Calculated properties

r²SCAN molecular dynamics gives the recoil ejection of RuCl from the surface of (0001) surface of ruthenium, initially bare, with 1.3 chlorine atoms added per square nanometer (kick along the outward normal to the group fragment of 1 Ru and 1 Cl as a whole with ligands that it shared with its neighbours, which has 9 Ru-Ru and 2 Cl-Ru bonds to the surface and whose Ru lies 1.95 Å below the highest atom, 0.76 nm² cell at 0 K) (remark: not checked against measurements) an outward kinetic energy left to the fragment of 1 Ru and 1 Cl once it has escaped (estimated after a recoil of 8.844 eV) of 0.02 eV, an outward kinetic energy left to the fragment of 1 Ru and 1 Cl once it has escaped (estimated after a recoil of 9.33 eV) of 0.30 eV and an outward kinetic energy left to the fragment of 1 Ru and 1 Cl once it has escaped (estimated after a recoil of 12.38 eV) of 3.48 eV.